{"formula": "the gas-phase dissociative electron attachment e⁻ + AlCl3(AsH3) → AlCl2(AsH3)⁻ (as loosely held pieces) + Cl", "xc": "ωB97M-V//ωB97X-D3(BJ)", "remark": "not checked against measurements", "thermochemical threshold energy at 0 K [eV]": 3.04}
{"formula": "atomic C adlayer on Rh(211)", "case": "supercell area of 1.07 nm²", "xc": "r²SCAN+rVV10//rev-vdW-DF2", "remark": "the surface itself rearranges; at best metastable in rev-vdW-DF2; the slab's lower magnetic state isn't used", "mean formation energy per adsorbate (15.9 per nm², against CH4(g) and H2(g)) [eV]": 2.14}
{"formula": "substrate-free HfO2 film with a thickness of 6 cation layers, cut parallel to the (001) plane of the polar Pca21 crystal", "case": "polar axis c, 1×2 cell, with 2 × (OH⁻ added on the positive face and H⁺ added on the negative face), doped with 1 Y for Hf and 1 interstitial H per 52 Å² cell, dopants in the outermost cation layer at the polarization's positive face", "xc": "r²SCAN+rVV10", "remark": "this method missed its lab check; includes a lasting rearrangement of the host with the dopants in the middle", "segregation energy from the film's middle (negative if favorable) [eV per Y]": -1.336}
{"formula": "O-doped InP (F-43m, 3.1×10²⁰ cm⁻³, 1.56% of P sites substituted)", "case": "periodically repeated neutral impurity, at the pure host's r2SCAN+rVV10 lattice constants, SOC not included", "xc": "LAK on r²SCAN geometries", "remark": "not checked against measurements; the conduction band edge is ill-defined", "shift on doping of the lowest level into which the conduction band edge splits [eV]": -0.758, "spectral weight of the lowest level into which the conduction band edge splits [%]": 29, "shift on doping of the second-lowest level into which the conduction band edge splits [eV]": 0.201, "spectral weight of the second-lowest level into which the conduction band edge splits [%]": 67}
{"formula": "reaction Mo(C6H6)2* → Mo(cyclo[CCHCHCHCHCH])(C6H6)* + H* on Si-terminated tetragonal MoSi2(112)", "xc": "harmonic transition-state theory on r²SCAN+rVV10//rev-vdW-DF2", "remark": "the same calculation in rev-vdW-DF2 missed its lab check on barriers; the barrier may be too low, as DFT didn't follow the whole path; no saddle, as the path falls straight to the products", "log10 of the forward rate constant in s⁻¹ (200 °C)": 9.8, "log10 of the forward rate constant in s⁻¹ (300 °C)": 10.3, "log10 of the forward rate constant in s⁻¹ (400 °C)": 10.6, "log10 of the backward rate constant in s⁻¹ (300 °C, per site at unit coverages)": -11.3, "log10 of the reaction probability per collision from the gas (300 °C)": 0.0}
{"formula": "Ge(100)-(2×1) surface made up of H–Ge–Ge–OH dimers with all OH groups on one side of the row", "case": "band of the Mo-O stretch of O bonded to Ge and Mo (mixed with the Ge-O stretch of O bonded to Ge and Mo; one mode per cell) at the reacting site after the step O-H* + MoO2Cl2 → O-MoO2Cl* + HCl, 1.3 nm² surface cell", "xc": "r²SCAN+rVV10", "remark": "not checked against measurements; this method's intensities are noisy on Si and Ge, and weak ones by twofold or more; the product may have lower forms", "infrared intensity (per cell, field normal to the surface) [km/mol]": 74}
{"formula": "an isolated pair of neutral Be and Cd atoms", "case": "lowest electronic state found, spin-unrestricted", "xc": "scalar-relativistic LDA", "remark": "unlike r2SCAN's", "net number of unpaired spins (1.6 Å apart)": 0.00, "net number of unpaired spins (1.8 Å apart)": 0.00}
{"formula": "the aqueous cleavage of the Si-C bond of SiF3-CH3 (a cluster model of a low-k organosilicate) by OH⁻", "case": "no further explicit waters, etchant at 1 mol/L, associative path", "xc": "LC-ωPBE-D3(BJ)/SMD//B3LYP-D4", "remark": "this method missed its lab check; with so few waters the separated reactants lie too high, so the etchant seems too reactive", "Gibbs energy of the reactant complex relative to the separated reactants (25 °C) [kJ/mol]": 20.2, "Gibbs energy of the first transition state relative to the separated reactants (Si-O forms, 25 °C) [kJ/mol]": 29.3, "Gibbs energy of the intermediate relative to the separated reactants (adduct, 25 °C) [kJ/mol]": -100.1, "Gibbs energy of the second transition state relative to the separated reactants (Si-C breaks and H transfer, 25 °C) [kJ/mol]": 56.6, "Gibbs energy of the product complex relative to the separated reactants (25 °C) [kJ/mol]": -154.5}
{"formula": "hydrogen interstitial close to the amorphous HfO2/amorphous In2O3 interface", "case": "1.7 Å inside a-In2O3 from interface 2, coordinated by 1 O (q = +1) or 2 In (q = -1)", "xc": "DFT-HSE06", "remark": "one site in one model; shallow levels aren't counted", "stable charge across the gap of amorphous In2O3 [e]": 1}
{"formula": "single Co adatom on one layer of pseudomorphic Mo on Ru(0001)", "xc": "transition-state theory on PBEsol with r²SCAN+rVV10's prefactor", "remark": "not checked against measurements; functionals disagree on its spin; the added element's arrangement is assumed", "rate per path of hopping in the easiest direction (25 °C) [s⁻¹]": 1.7e+07, "rate per path of hopping in the easiest direction (100 °C) [s⁻¹]": 2e+08, "rate per path of hopping in the easiest direction (250 °C) [s⁻¹]": 3.3e+09, "rate per path of hopping in the easiest direction (400 °C) [s⁻¹]": 1.6e+10}
{"formula": "Ti-doped polar orthorhombic HfO2 (Pca2₁) with Ti on 12.5% of cation sites", "case": "(001) layer strained biaxially by -2%, random alloy modelled by a single Hf28Ti4O64 SQS, no domain walls, long axis as 1 and polarization direction as 3, fluorite taken as the nonpolar reference", "xc": "DFT-r2SCAN", "remark": "not checked against measurements", "elastic constant C11 [GPa]": 439, "elastic constant C22 [GPa]": 418, "elastic constant C33 [GPa]": 428, "elastic constant C23 [GPa]": 149, "elastic constant C13 [GPa]": 124, "elastic constant C12 [GPa]": 182}
{"formula": "*SiH2OH → *SiH2 + *OH on the Si-terminated (110) facet of Mo3Si", "xc": "rev-vdW-DF2", "remark": "this method missed its lab check", "activation barrier from the adsorbed reactant [eV]": 0.27}
{"formula": "bare tungsten(110)", "case": "acetone adsorbed, surface cell area 1.13 nm², p = 10 Pa", "xc": "transition-state theory on rev-vdW-DF2//r²SCAN+rVV10", "remark": "this method missed its lab check on desorption; the adsorbed molecule has a nearly broken bond", "log10 of the equilibrium fractional coverage by the intact molecule, ignoring reactions (250 °C)": 0.0}
{"formula": "Ni(110) slab, initially bare, with H surface coverage of 23.6 atoms per square nanometre", "case": "reaction H(g) → H(surface), 0.68 nm² supercell", "xc": "r²SCAN+rVV10", "remark": "this method missed its lab check; its electronic state is in doubt", "mean reaction energy (from zero up to this coverage) [eV]": -2.75}
{"formula": "Sn–O bond cleavage by HCl in the tin silicate cluster model Sn(OH)3-OSi(OH)3 in aqueous solution", "case": "extra explicit H2O: 3, etchant: 1 mol/L, preassociated, pathway: metal binds incoming ligand first", "xc": "LC-ωPBE-D3(BJ)/SMD//B3LYP-D4", "remark": "this method missed its lab check; includes the metal's uptake of water; the metal may hold too few waters; forms with a further bridge, which can be much lower, were left out", "Gibbs energy of the product complex relative to the separated reactants (25 °C) [kJ/mol]": -62.5}
{"formula": "InGaZnO4 with an amorphous structure", "case": "O atom (bonded to 2 In, 1 Ga and 1 Zn; 3.57 Å from the defect) at an O vacancy (charge 0; the missing O was bonded to 1 In, 1 Ga and 1 Zn; nearest metals Zn at 1.7 Å, Ga at 1.7 Å, In at 2.5 Å, Ga at 2.6 Å and In at 2.9 Å)", "xc": "LAK on r²SCAN geometries", "remark": "such values missed their lab check; a learned potential made the glass; includes a lasting rearrangement of the glass", "quadrupole coupling C_Q of ¹⁷O [MHz]": 1.26}
{"formula": "non-crystalline In-Zn oxide of metal composition In:Zn = 1:2", "case": "Zn atom (bonded to 4 O; 3.88 Å from the defect) at an O vacancy (charge +2; the missing O was bonded to 3 In and 2 Zn; nearest metals Zn at 2.2 Å, In at 2.4 Å, In at 2.4 Å, Zn at 2.4 Å and In at 2.6 Å)", "xc": "LAK on r²SCAN geometries", "remark": "such values missed their lab check; a learned potential made the glass", "quadrupole coupling C_Q of ⁶⁷Zn [MHz]": 24.1}
{"formula": "Ni adatom on Si-terminated fluorite NiSi2(111)", "case": "most stable bulk-truncated termination", "xc": "DFT-PBEsol", "remark": "not checked against measurements; which defect holds an off-stoichiometry is unsure; this ideal face wouldn't be stable in equilibrium", "effective formation energy (against the bulk, stoichiometric crystal at 300 °C) [eV]": 1.12}
{"formula": "Ge-Ge bond cleavage by F⁻ in the germanium cluster model GeH(GeH3)F-GeH3 in water", "case": "plus 3 explicit H2O, etchant conc. 1 M, proceeding associatively", "xc": "PBE0-D3(BJ)/SMD//B3LYP-D4", "remark": "this method missed its lab check; no saddle was found, so a constrained structure stands in for it; in ωB97M-V/SMD it lies below a neighboring minimum, so is no barrier from that side", "Gibbs energy of the first transition state relative to the separated reactants (Ge-F forms, 25 °C) [kJ/mol]": 34.9}
{"formula": "NiAl", "sg": "Pm-3m", "case": "free-standing 1.82 nm thick (110) film, 9 atomic layers, with 8.6 F atoms/nm² adsorbed in an ordered layer on the top face, 300 K, current along [1-10]", "xc": "PBEsol on rescaled r²SCAN geometries", "remark": "not checked against measurements", "ballistic conductance per width (Fermi level shifted by -0.2 eV) [G₀/nm]": 20.6, "ballistic conductance per width (Fermi level shifted by -0.1 eV) [G₀/nm]": 19.9, "ballistic conductance per width (Fermi level shifted by +0.1 eV) [G₀/nm]": 19.1, "ballistic conductance per width (Fermi level shifted by +0.2 eV) [G₀/nm]": 18.6}
{"formula": "substrate-free ZrO2 film with a thickness of 3 cation layers, cut parallel to the (001) plane of the polar Pca21 crystal", "case": "P ∥ c, 2 H2O(ads) per face and 1 H⁺ transferred (+ face → − face) per 27 Å² cell", "xc": "LDA on r²SCAN+rVV10 geometries", "remark": "not checked against measurements", "surface energy (mean of both faces, relative to the crystal and free H2O at 0 K) [J/m²]": -0.60, "energy relative to the bulk monoclinic (P21/c) phase and free H2O at 0 K [meV per cation]": -293.0, "energy of the crystal that it was cut from relative to the bulk monoclinic (P21/c) phase [meV per cation]": 40.1}
{"formula": "dissociative attachment of a free electron to RhBr(CO)2 (gas phase, products Rh(CO)2⁻ and Br)", "xc": "CCSD(T)//ωB97X-D3(BJ)", "remark": "not checked against measurements", "thermochemical threshold energy at 0 K [eV]": 1.02}
{"formula": "Al5Mo", "sg": "R-3c", "case": "Al vacancy", "xc": "DFT-r2SCAN", "remark": "not checked against measurements", "migration volume (in the basal plane) [Å³]": 1.6, "Vineyard attempt frequency (in the basal plane) [THz]": 4.3, "magnitude of the saddle's imaginary frequency (in the basal plane) [THz]": 3.3}
{"formula": "cleavage of the W–O bond by H3PO4 in water for the WO2(OH)-OWO2OH cluster model of WO3", "case": "3 additional explicit H₂O, etchant at 1 mol L⁻¹, path starting with binding of the new group at the metal center", "xc": "ωB97M-V/SMD//B3LYP-D4", "remark": "this method missed its lab check; includes the metal's uptake of water; the metal may hold too few waters; forms with a further bridge, which can be much lower, were left out", "Gibbs energy of the reactant complex relative to the separated reactants (25 °C) [kJ/mol]": -28.8, "Gibbs energy of the first transition state relative to the separated reactants (W-O forms, 25 °C) [kJ/mol]": -23.4, "Gibbs energy of the first intermediate relative to the separated reactants (with the bond whole and a new group other than water on the metal, 25 °C) [kJ/mol]": -33.5, "Gibbs energy of the second transition state relative to the separated reactants (W-O forms, 25 °C) [kJ/mol]": -9.2, "Gibbs energy of the second intermediate relative to the separated reactants (with the bond whole and a new group other than water on the metal, 25 °C) [kJ/mol]": -16.1, "Gibbs energy of the product complex relative to the separated reactants (25 °C) [kJ/mol]": 9.9}